{"formula": "YPS", "sg": "No. 227", "xc": "OFR2", "hole mass (harmonic mean over directions) [m_e]": 1.492}
{"formula": "KInCl2", "sg": "No. 166", "xc": "r2SCAN", "hole mass (harmonic mean over directions) [m_e]": 2.451}
{"formula": "MgCd4Te5", "sg": "No. 119", "xc": "TASK", "hole mass (harmonic mean over directions) [m_e]": 0.335}
{"formula": "SbAs3N4O4", "sg": "No. 1", "xc": "PBEsol", "hole mass (harmonic mean over directions) [m_e]": 2.158, "shear modulus (Hill average) [GPa]": 20.45, "Young's modulus (Hill average) [GPa]": 51.10, "highest zone-centre vibration of the computed cell [cm⁻¹]": 945.1, "energy of mixing from SbNO and AsNO in the Cc structure [meV/atom]": 0.910, "Poisson's ratio (Hill average)": 0.250}
{"formula": "Ca3SnF2", "sg": "No. 63", "xc": "r2SCAN", "remark": "doubtful", "hole mass (harmonic mean over directions) [m_e]": 0.558}
{"formula": "Rb2KIrCl6", "sg": "No. 87", "xc": "HSE06", "remark": "doubtful", "hole mass (harmonic mean over directions) [m_e]": 5.380}
{"formula": "Sr2IBr3", "sg": "No. 115", "xc": "PBEsol", "hole mass (harmonic mean over directions) [m_e]": 0.747, "shear modulus (Hill average) [GPa]": 7.16, "Young's modulus (Hill average) [GPa]": 19.88, "elastic constant C11 [GPa]": 41.34, "elastic constant C12 [GPa]": 32.59}
{"formula": "Bi2TlO4F", "sg": "No. 12", "xc": "LDA", "hole mass (harmonic mean over directions) [m_e]": 1.018}